Calculations on a (001)-oriented surface of Ga5AuTi6 (Immm) (film 17.7 angstroms in thickness) with LDA yield a computed band gap of 0.00 eV. Calculations on In4Ni4Co4ZrHf3 (P-43m) with HSE12s yield a computed band gap of 0.00 eV.